amorphous Ga-Zn mixed oxide with a molar Ga-to-Zn ratio of 2:1, O atom (bonded to 2 Ga and 1 Zn; 2.79 Å from the defect) at interstitial H (charge -1; as a hydroxyl; nearest metals Ga at 2.5 Å, Ga at 2.5 Å, Ga at 2.6 Å, Ga at 3.0 Å and Ga at 3.1 Å) by r²SCAN (remark: such values missed their lab check; a learned potential made the glass; metals trap two of the electrons; includes a lasting rearrangement of the glass) -> quadrupole coupling C_Q of ¹⁷O 5.45 MHz, field-gradient asymmetry η 0.41
amorphous Ga-Zn mixed oxide with a molar Ga-to-Zn ratio of 5:1, O atom (bonded to 3 Ga; 2.46 Å from the defect) at an O vacancy (charge 0; the missing O was bonded to 3 Ga; nearest metals Ga at 1.5 Å, Ga at 1.7 Å, Ga at 2.9 Å, Ga at 3.0 Å and Zn at 3.5 Å) by r²SCAN (remark: such values missed their lab check; a learned potential made the glass) -> quadrupole coupling C_Q of ¹⁷O 5.80 MHz, field-gradient asymmetry η 0.35
amorphous In2O3, O atom (bonded to 4 In; 2.56 Å from the defect) at an O vacancy (charge +2; the missing O was bonded to 3 In; nearest metals In at 2.2 Å, In at 2.4 Å, In at 2.6 Å, In at 3.0 Å and In at 3.4 Å) by r²SCAN (remark: such values missed their lab check; a learned potential made the glass) -> quadrupole coupling C_Q of ¹⁷O 1.67 MHz, field-gradient asymmetry η 0.85
amorphous In-Ga mixed oxide with a molar In-to-Ga ratio of 2:1, O atom (bonded to 1 In and 2 Ga; 2.28 Å from the defect) at interstitial H (charge -1; as a hydroxyl; nearest metals In at 2.5 Å, In at 2.6 Å, In at 2.7 Å, Ga at 2.8 Å and Ga at 3.1 Å) by HSE06 on r2SCAN geometries (remark: such values missed their lab check; a learned potential made the glass; metals trap two of the electrons, and in HSE06 such forms are almost never as stable as charge +1; includes a lasting rearrangement of the glass) -> quadrupole coupling C_Q of ¹⁷O 5.64 MHz
amorphous mixed oxide of indium, gallium and zinc in the atomic proportions 1:4:1, O atom (bonded to 2 In and 2 Ga; 3.86 Å from the defect) at interstitial H (charge -1; as H on metal; nearest metals In at 1.8 Å, Ga at 2.2 Å, Ga at 2.5 Å, Ga at 2.7 Å and In at 2.8 Å) by LAK on r2SCAN geometries (remark: such values missed their lab check; a learned potential made the glass; usually not the lowest form at this charge; includes a lasting rearrangement of the glass) -> quadrupole coupling C_Q of ¹⁷O 4.01 MHz
amorphous mixed oxide of indium, gallium and zinc in the atomic proportions 1:3:2, O atom (bonded to 2 Ga and 1 Zn; 3.29 Å from the defect) at interstitial H (charge -1; as H on metal; nearest metals Zn at 1.7 Å, Zn at 1.7 Å, Ga at 2.6 Å, Ga at 3.0 Å and Zn at 3.6 Å) by LAK on r2SCAN geometries (remark: such values missed their lab check; a learned potential made the glass; usually not the lowest form at this charge) -> quadrupole coupling C_Q of ¹⁷O 3.74 MHz
amorphous mixed oxide of indium, gallium and zinc in the atomic proportions 2:3:1, O atom (bonded to 1 In, 1 Ga and 2 Zn; 3.24 Å from the defect) at an O vacancy (charge 0; the missing O was bonded to 1 In, 2 Ga and 1 Zn; nearest metals In at 1.6 Å, Ga at 1.7 Å, Ga at 2.3 Å, Zn at 2.8 Å and Ga at 3.4 Å) by r²SCAN (remark: such values missed their lab check; a learned potential made the glass) -> quadrupole coupling C_Q of ¹⁷O -0.95 MHz, field-gradient asymmetry η 0.57
amorphous In-Ga mixed oxide with a molar In-to-Ga ratio of 1:5, O atom (bonded to 3 Ga at 1.83 to 1.90 Å), quenched, defect-free, sample ID 7 by r²SCAN (remark: such values missed their lab check; a learned potential made the glass) -> quadrupole coupling C_Q of ¹⁷O 5.20 MHz, field-gradient asymmetry η 0.49
amorphous Ga-Zn oxide (Ga:Zn = 1:1), O atom (bonded to 1 Ga and 3 Zn; 3.31 Å from the defect) at interstitial H (charge -1; as H on metal; nearest metals Ga at 1.5 Å, Zn at 2.8 Å, Zn at 2.9 Å, Ga at 3.1 Å and Ga at 3.2 Å) by LAK on r2SCAN geometries (remark: such values missed their lab check; a learned potential made the glass; usually not the lowest form at this charge) -> quadrupole coupling C_Q of ¹⁷O 2.18 MHz
amorphous mixed oxide of indium, gallium and zinc in the atomic proportions 3:2:1, O atom (bonded to 4 In; 3.58 Å from the defect) at interstitial H (charge -1; as a hydroxyl; nearest metals In at 2.5 Å, In at 2.6 Å, Ga at 2.6 Å, In at 2.6 Å and In at 2.8 Å) by r²SCAN (remark: such values missed their lab check; a learned potential made the glass; it may ionize in a larger cell; metals trap two of the electrons, and in HSE06 such forms are almost never as stable as charge +1) -> quadrupole coupling C_Q of ¹⁷O -2.86 MHz, field-gradient asymmetry η 0.77
amorphous In-Zn mixed oxide with a molar In-to-Zn ratio of 1:2, O atom (bonded to 4 In; 2.53 Å from the defect) at an O vacancy holding two H (charge 0; as two H on metals; the missing O was bonded to 1 In and 3 Zn; nearest metals Zn at 1.8 Å, In at 1.8 Å, Zn at 2.2 Å, Zn at 2.7 Å and In at 3.2 Å) by r²SCAN (remark: such values missed their lab check; a learned potential made the glass) -> quadrupole coupling C_Q of ¹⁷O -1.93 MHz, field-gradient asymmetry η 0.41
amorphous In-Ga oxide (In:Ga = 1:1), O atom (bonded to 3 Ga; 3.10 Å from the defect) at interstitial H (charge +1; as a hydroxyl; nearest metals Ga at 2.3 Å, Ga at 2.5 Å, In at 2.7 Å, In at 2.8 Å and Ga at 3.3 Å) by LAK on r2SCAN geometries (remark: such values missed their lab check; a learned potential made the glass; includes a lasting rearrangement of the glass) -> quadrupole coupling C_Q of ¹⁷O 4.75 MHz
amorphous mixed oxide of indium, gallium and zinc in the atomic proportions 10:1:1, O atom (bonded to 3 In; 3.02 Å from the defect) at an O vacancy holding one H (charge -1; as H on metal; the missing O was bonded to 3 In and 1 Ga; nearest metals In at 1.8 Å, Ga at 1.9 Å, In at 2.4 Å, In at 2.8 Å and In at 3.4 Å) by r²SCAN (remark: such values missed their lab check; a learned potential made the glass; it may ionize in a larger cell; metals trap two of the electrons, and in HSE06 such forms are almost never as stable as charge +1) -> quadrupole coupling C_Q of ¹⁷O 5.83 MHz, field-gradient asymmetry η 0.15
amorphous Ga-Zn oxide (Ga:Zn = 1:5), O atom (bonded to 4 Zn at 1.88 to 2.05 Å), defect-free, quenched sample 5 by HSE06 on r2SCAN geometries (remark: such values missed their lab check; a learned potential made the glass) -> quadrupole coupling C_Q of ¹⁷O 2.75 MHz
amorphous In-Ga mixed oxide with a molar In-to-Ga ratio of 3:1, O atom (bonded to 4 In at 2.09 to 2.64 Å), quenched, defect-free, sample ID 7 by r²SCAN (remark: such values missed their lab check; a learned potential made the glass) -> quadrupole coupling C_Q of ¹⁷O 3.23 MHz, field-gradient asymmetry η 0.28
amorphous In-Ga-Zn oxide (In:Ga:Zn = 4:1:1), O atom (bonded to 2 In and 1 Ga; 3.82 Å from the defect) at interstitial H (charge -1; as a hydroxyl; nearest metals Zn at 2.3 Å, In at 2.6 Å, In at 2.6 Å, Zn at 2.9 Å and In at 3.0 Å) by r²SCAN (remark: such values missed their lab check; a learned potential made the glass; it may ionize in a larger cell; metals trap two of the electrons, and in HSE06 such forms are almost never as stable as charge +1) -> quadrupole coupling C_Q of ¹⁷O 4.36 MHz, field-gradient asymmetry η 0.64